| Crystal | System | Method | Remark | Result |
|---|---|---|---|---|
| LaAlO3 in the amorphous state | reaction Al-O + NH3 → Al-NH2 + H-O of one molecule with one Al-O bond, for the bond with the lowest-energy transition state found | r2SCAN on r2SCAN+rVV10 geometries | barely checked against measurements; a learned potential made the glass; probably about 0.2 eV too low, to judge by coupled cluster on molecules; the search is unsure in glasses with a metal | activation energy relative to the molecule's lowest-energy state next to the bond 0.87 eV |
| Cl-doped 2H-WSe2 (P63/mmc) with 1% of Se sites substituted (3.2×10²⁰ cm⁻³) | layered crystal in bulk form, neutral dopant superlattice, r2SCAN+rVV10 cell parameters of the undoped host, SOC excluded | TASK on r2SCAN+rVV10 geometries | not checked against measurements | free-electron-to-donor ratio n/ND 1 |
| reaction IrO(MeCp)* → Ir(MeCp)* + O* on Ir(100) | - | harmonic transition-state theory on RPBE//rev-vdW-DF2 | - | log10(k_rev/s⁻¹) at 300 °C, per site at unit coverages -3.0 |
| amorphous In-Ga oxide (In:Ga = 3:1) | O atom (bonded to 3 In and 1 Ga; 3.82 Å from the defect) at interstitial H (charge +1; as a hydroxyl; nearest metals Ga at 2.5 Å, In at 2.5 Å, Ga at 2.7 Å, In at 2.7 Å and Ga at 3.0 Å) | r²SCAN | such values missed their lab check; a learned potential made the glass; includes a lasting rearrangement of the glass | C_Q(¹⁷O) -2.98 MHz; η (EFG) 0.10 |
| germanium (100) surface (2×1) whose dimers each carry one hydrogen atom and one OH group, with all the groups on the same side of the row | surface O atom (bonded to H and Ge, and to Al of the adsorbate; 0.1 Å below the adsorbate-free surface's top heavy atom) beside the adsorbed product of the step O-H* + AlMe2(OiPr) → O-AlMe(OiPr)* + CH4, coverage 0.78 × 10¹⁴ cm⁻² | HSE06 ΔSCF on r2SCAN+rVV10 geometries | its lab check passed, but had no case like this; the product may have lower forms | O 1s binding energy (referenced to the vacuum level of the adsorbate-free surface, calibrated to one measured line) 537.45 eV |
| polar orthorhombic zirconia | Fe_i defect | DD-RSH-CAM | a lower state may be missing; less sure for a partly filled d or f shell; a charge may not be stable; this method missed its lab check | (0/+) defect level above the top of the valence band 5.36 eV; (0/+) defect level below the bottom of the conduction band 1.11 eV; (-/0) defect level above the top of the valence band 5.60 eV; (-/0) defect level below the bottom of the conduction band 0.88 eV; (2-/-) defect level above the top of the valence band 5.61 eV; (2-/-) defect level below the bottom of the conduction band 0.87 eV |
| a-In-Ga-O (cation ratio In:Ga = 1:2) | Ga atom (bonded to 4 O; 3.65 Å from the defect) at interstitial H (charge +1; as a hydroxyl; nearest metals Ga at 2.4 Å, Ga at 2.4 Å, Ga at 3.0 Å, Ga at 3.1 Å and In at 3.4 Å) | r²SCAN | such values missed their lab check; a learned potential made the glass | quadrupole interaction constant C_Q of the ⁷¹Ga nucleus -17.3 MHz; η (EFG) 0.57 |
| reaction Ni(Me-amd)2* → Ni(CH3NC(CH3)NCH2)(Me-amd)* + H* on Ni(111) | Me-amd: N,N'-dimethylacetamidinate | harmonic transition-state theory on optB88-vdW//rev-vdW-DF2 | the same calculation in rev-vdW-DF2 missed its lab check on barriers | log₁₀ of the forward rate constant kf (s⁻¹) at 200 °C 7.0; log₁₀ of the forward rate constant kf (s⁻¹) at 300 °C 8.1; log₁₀ of the forward rate constant kf (s⁻¹) at 400 °C 8.9; log10(k_rev/s⁻¹) at 300 °C, per site at unit coverages 5.9; log10 γ at 300 °C, γ = reaction probability per gas-surface collision 0.0 |
| A-lanthanum oxide | C_La defect, charge +1, at a 4-fold site of O, 4-fold site of O and a 4-fold site of O, C1 symmetry, local vibrational mode: the 3rd highest of 6, mostly of atoms other than the defect's C | PBEsol at r2SCAN's lattice | its lab check passed, but had no case like this; the structure may be metastable in r2SCAN | harm. freq. 1017 cm⁻¹ |
| bare monoclinic HfO2(-111) | F atom (in C2F3O2; bonded to C; one of 3 alike) of reacted CF3COOH (split into C2F3O2 (on Hf) and H (on O)), coverage 0.76 per nm² | r2SCAN on r2SCAN+rVV10 geometries | other products may be lower | Bader charge on F in the ground state -0.66 e; Bader charge of F with the core hole (hole charge included) 0.08 e; number of electrons gained by the adsorbate on core-hole formation from Bader analysis, which overestimates the charge transfer 0.11 |
| Hf diffusion along the coincidence interface of Cu(111) with N-terminated TiN(111) | matched at 4:3 surface cells, rotated by 30°, TiN strained by -2.4% and -2.4% | PBEsol | the same calculation in r2SCAN missed its lab check; an idealized interface; may depend on the cell's width | minimum activation energy over directions, referenced to bulk diffusion 2.22 eV; activation energy in the easiest direction minus the bulk value, plus the segregation energy -0.52 eV |
| gas-phase protolysis SiH3N(CH3)2 + (CH3)3CNH2 → SiH2(N(CH3)2)(NHC(CH3)3) + H2 | - | ωB97M-V//ωB97X-D3(BJ) | - | ΔH_rxn at 298 K -61.1 kJ mol⁻¹; ΔG of reaction at 100 °C and 1 bar -39.0 kJ mol⁻¹; ΔG of reaction at 200 °C and 1 bar -32.6 kJ mol⁻¹; ΔG of reaction at 300 °C and 1 bar -26.6 kJ mol⁻¹; ΔG of reaction at 400 °C and 1 bar -20.6 kJ mol⁻¹ |
| InGaZnO4 in the amorphous state | reaction Ga-O + CH3OH → Ga-OCH3 + H-O of one molecule with one Ga-O bond, one scissile bond of 1.84 Å selected for a low-lying transition state, with 4 O around the target Ga and 3 Ga around the leaving O, whose other bonds are at 114° and 152° to it | r2SCAN+rVV10 | a learned potential made the glass; other bonds change too; the attacked bond doesn't fully break; a higher saddle may lie on the way | ΔE_ZPE at the TS (vs. free gas + empty glass) 0.01 eV |
| CsCl-type IrAl(110) / one sheet of graphene / CsCl-type IrAl(110) junction | bottom→top, matched at 4:10:4 surface cells, ≤ 1.4% strain, relative twists 6° then 6° between adjacent close-packed rows, zigzag edge direction of the sheet | PBEsol + SOC + Landauer transport | the same calculation in r2SCAN missed its lab check on sharp joins of pure metals; an idealized interface | RA 268 fΩ m²; mean electron reflectivity 98.7 %; G/A (Landauer) 0.003686 ×10¹⁵ S/m² |
| Si (silicon) | S_Si–Te_Si complex, charge +1, spin 1/2, about Cs symmetry, nucleus: Si with 4 Si at 2.35 to 2.36 Å, 3.87 Å from the atom with the most spin | DD-PBE0 on HSE06 geometries | probably depends on the cell's size; sensitive to the k-mesh | local spin population from Voronoi analysis 0.008 electrons |
| an extra Li atom in amorphous GeS2 | charge +1, Fermi level at mid-gap, mean over cells' lowest sites | r2SCAN+rVV10 on r2SCAN geometries | not checked against measurements; a learned potential made the glass; the guest binds to a flaw of the glass in some cells; the glass settled further in some cells | dissolution energy relative to bulk Li -1.80 eV; solution energy relative to an isolated Li atom -3.42 eV |